DFT results

| compound | symmetry | method | remark | E_f [eV/atom] |
|---|---|---|---|---|
| LaLuSc₂O₆ | P3̄m1 | DFT-PBE | doubtful: it includes the strain energy of another functional's geometry | -3.51 |
| CuBiNb₂O₆ | Pmm2 | MACE-MPA-0 (machine-learned potential) | - | -1.83 |
| AuCuCoSn | P3m1 | DFT-PBEsol | - | 0.16 |
| Ga₂GeSiO₇ | Cm | DFT-r2SCAN | - | -2.21 |
| Ge₃C₅ | P4̄3m | PBE+D3(BJ) | doubtful: it includes the strain energy of another functional's geometry | 0.65 |
| Ga₂Al₂AsSb₃ | P4̄m2 | DFT-r2SCAN | doubtful: it includes the strain energy of another functional's geometry | -0.29 |
| Ba₄AlGa₃Si₄H₄ | P3m1 | DFT-PBE | doubtful: it includes the strain energy of another functional's geometry | -0.43 |
| Ba2SrTi3O9 | Cmmm | DFT-PBEsol | - | -3.27 |
| ordered Sn₀.₇₅Ge₀.₂₅ | C2/m | SevenNet-0 (machine-learned potential) | doubtful: it relaxed to a cell whose proportions differ from the given one's by over 8% | 0.09 |
| TiGeO₄ | Cmmm | DFT-PBE | - | -2.25 |
| Au₂Bi | P6₃/mmc | PET-OMAD-S (machine-learned potential) | - | 0.08 |
| ordered Ta₀.₅Nb₀.₅C | Pmmn | DFT-r2SCAN | - | -0.71 |
| BaPbHfZrO₆ | Pmmm | DFT-r2SCAN | doubtful: it includes the strain energy of another functional's geometry | -3.23 |
| YAuOS | P3m1 | DFT-PBEsol | - | -1.35 |
| B₂NSb | P6̄m2 | DFT (LDA) | - | 1.55 |
| Pb4Zn4S7Se | Cm | PET-OMat-S (machine-learned potential) | - | -0.60 |